Simulation summary

Task: estimate the HSE result for an As atom occupying an O lattice site (As_O) in monoclinic zirconium dioxide (on the O site with 4 Zr neighbours at a mean 2.21 Å, net spin 1 μB at charge +4 and 0 μB at charge +3) (remark: it has rearranged away from the named sites; one charge is never the lowest (negative U); such energies were too low in their lab check).
Answer: vertical photoluminescence energy for electron capture at charge +4 2.75 eV and E_opt (vertical), electron photoionization to the conduction band from charge +3 4.48 eV

Task: estimate the HSE result for a Ni atom occupying a La lattice site (Ni_La) in A-lanthana (net spin 2 μB at charge -1 and 1 μB at charge -2, in a metastable form at charge -2) (remark: it has rearranged away from the named sites; such energies were too low in their lab check).
Answer: vertical photoluminescence energy for electron capture at charge -1 0.06 eV and E_opt (vertical), electron photoionization to the conduction band from charge -2 3.07 eV

Task: estimate the DD-r2SCAN result for Ti on Hf's site next to interstitial N in monoclinic HfO2 (P21/c) (net spin 1 μB at charge +2 and 0 μB at charge +1) (remark: a lower electronic state was found; the host also self-traps holes; such values missed their lab check).
Answer: vertical emission energy for radiative hole capture at charge state +1 0.48 eV and E_opt (vertical), hole photoionization to the valence band from charge +2 4.75 eV

Task: estimate the HSE result for the Au-C pair (Au_Si–Cᵢ) in diamond cubic silicon (net spin 1 μB at charge 0 and 0 μB at charge -1) (remark: the spin is unsure; the same atoms are lower as another defect; may be a broken-symmetry spin state; such energies were too low in their lab check).
Answer: vertical photoluminescence energy for electron capture at charge 0 0.46 eV, E_opt (vertical), electron photoionization to the conduction band from charge -1 0.65 eV, vertical emission energy for radiative hole capture at charge state -1 0.50 eV and E_opt (vertical), hole photoionization to the valence band from charge 0 0.68 eV

Q: What does HSE give for Ta on Ga's site in zinc-blende GaAs (F-43m) (net spin 0 μB at charge +2 and 1 μB at charge +1) (remark: such energies were too low in their lab check)?
A: The vertical photoluminescence energy for electron capture at charge +2 is 1.09 eV, the E_opt (vertical), electron photoionization to the conduction band from charge +1 is 1.32 eV and the E_opt (vertical), hole photoionization to the valence band from charge +2 is 0.26 eV.

Q: What does HISS give for a Sn atom occupying an Y lattice site (Sn_Y) in cubic yttria (on the Y site with 6 O neighbours at a mean 2.28 Å, net spin 0 μB at charge -1 and 1 μB at charge -2) (remark: one charge is never the lowest (negative U); the host also self-traps holes; such values missed their lab check)?
A: The vertical emission energy for radiative hole capture at charge state -2 is 4.49 eV.

Q: What does HISS give for the B-Mg pair (B_Si–Mg_Si) in 4H-silicon carbide (on the quasi-cubic site of Si and the quasi-cubic site of Si, net spin 2 μB at charge -1 and 1 μB at charge -2) (remark: the spin is unsure; such values missed their lab check)?
A: The vertical photoluminescence energy for electron capture at charge -1 is 1.90 eV, the E_opt (vertical), electron photoionization to the conduction band from charge -2 is 2.81 eV, the vertical emission energy for radiative hole capture at charge state -2 is 0.88 eV and the E_opt (vertical), hole photoionization to the valence band from charge -1 is 1.78 eV.

Q: What does DD-r2SCAN give for a substitutional Au dopant (Au_C) in diamond (carbon) (net spin 2 μB at charge -1 and 1 μB at charge -2) (remark: such values missed their lab check)?
A: The vertical photoluminescence energy for electron capture at charge -1 is 0.63 eV, the E_opt (vertical), electron photoionization to the conduction band from charge -2 is 0.94 eV, the vertical emission energy for radiative hole capture at charge state -2 is 4.64 eV and the E_opt (vertical), hole photoionization to the valence band from charge -1 is 4.95 eV.

Q: What does HSE give for a C atom occupying an O lattice site (C_O) in ordered Hf₀.₅Zr₀.₅O₂ (Pc, #7) (on the O site with 2 Hf + 2 Zr neighbours at a mean 2.19 Å, net spin 1 μB at charge -1 and 0 μB at charge -2) (remark: one charge is never the lowest (negative U); the host also self-traps holes; such energies were too low in their lab check)?
A: The vertical emission energy for radiative hole capture at charge state -2 is 1.90 eV and the E_opt (vertical), hole photoionization to the valence band from charge -1 is 3.96 eV.

Q: What does HSE give for a Tc atom occupying a Ti lattice site (Tc_Ti) in antiferrodistortive STO (net spin 2 μB at charge +1 and 3 μB at charge 0) (remark: depends on the cell's size; may include a distortion of the host itself; such energies were too low in their lab check)?
A: The vertical photoluminescence energy for electron capture at charge +1 is 0.75 eV, the E_opt (vertical), electron photoionization to the conduction band from charge 0 is 2.65 eV, the vertical emission energy for radiative hole capture at charge state 0 is 0.70 eV and the E_opt (vertical), hole photoionization to the valence band from charge +1 is 2.60 eV.

Q: What does HISS give for a Mg atom occupying an In lattice site (Mg_In) in bixbyite indium(III) oxide (on the In site with 6 O neighbours at a mean 2.19 Å, net spin 1 μB at charge 0 and 0 μB at charge -1, in a metastable form at charge -1) (remark: the same atoms are lower as another defect; the host also self-traps holes; such values missed their lab check)?
A: The vertical emission energy for radiative hole capture at charge state -1 is 0.11 eV and the E_opt (vertical), hole photoionization to the valence band from charge 0 is 2.83 eV.

Task: estimate the r²SCAN result for a Ti atom occupying a Zn lattice site (Ti_Zn) in sphalerite (zinc sulphide) (net spin 0 μB at charge +2 and 1 μB at charge +1) (remark: such energies were too low in their lab check).
Answer: vertical photoluminescence energy for electron capture at charge +2 1.77 eV, E_opt (vertical), electron photoionization to the conduction band from charge +1 2.56 eV, vertical emission energy for radiative hole capture at charge state +1 0.15 eV and E_opt (vertical), hole photoionization to the valence band from charge +2 0.94 eV

Task: estimate the DD-r2SCAN result for P on Si's site next to interstitial O in alpha-quartz SiO2 (P3221) (net spin 1 μB at charge 0 and 0 μB at charge -1, in a metastable form at charge -1) (remark: such values missed their lab check).
Answer: vertical photoluminescence energy for electron capture at charge 0 3.20 eV, E_opt (vertical), electron photoionization to the conduction band from charge -1 6.69 eV, vertical emission energy for radiative hole capture at charge state -1 3.89 eV and E_opt (vertical), hole photoionization to the valence band from charge 0 7.38 eV

Task: estimate the DD-r2SCAN result for the Cu-vacancy pair (Cu_Zn–v_Zn) in wurtzite zinc(II) oxide (net spin 3 μB at charge 0 and 2 μB at charge -1) (remark: a lower electronic state was found; such values missed their lab check).
Answer: vertical photoluminescence energy for electron capture at charge 0 1.09 eV, E_opt (vertical), electron photoionization to the conduction band from charge -1 2.84 eV, vertical emission energy for radiative hole capture at charge state -1 0.51 eV and E_opt (vertical), hole photoionization to the valence band from charge 0 2.26 eV

Q: What does r²SCAN give for Au on Mg's site in MgO (Fm-3m) (net spin 0 μB at charge +3 and 1 μB at charge +2) (remark: such energies were too low in their lab check)?
A: The vertical photoluminescence energy for electron capture at charge +3 is 4.22 eV and the E_opt (vertical), hole photoionization to the valence band from charge +3 is 1.47 eV.

Q: What does HISS give for a H interstitial (Hᵢ) in copper(I) oxide (Pn3̄m, #224) (net spin 1 μB at charge 0 and 0 μB at charge -1, in a metastable form at charge 0) (remark: such values missed their lab check)?
A: The vertical photoluminescence energy for electron capture at charge 0 is 1.16 eV, the E_opt (vertical), electron photoionization to the conduction band from charge -1 is 2.03 eV, the vertical emission energy for radiative hole capture at charge state -1 is 0.83 eV and the E_opt (vertical), hole photoionization to the valence band from charge 0 is 1.69 eV.